Computed values

AuSb₂F₁₂ (P-1) was studied in r2SCAN+rVV10 (remark: without LO-TO splitting), where its maximum zone-center phonon frequency (no LO-TO splitting) equals 700 cm^-1.
ZnScAlS4 (Imma) was studied in r2SCAN, where its Froehlich coupling parameter of the electron polaron equals 0.858, its e⁻ polaron binding energy equals 42 meV, its electron effective mass including polaronic renormalisation equals 0.44 m₀, its dimensionless Fröhlich hole–phonon coupling constant equals 1.14, its binding energy E_pol of a hole polaron equals 56 meV and its polaron-renormalized hole effective mass equals 0.73 m₀.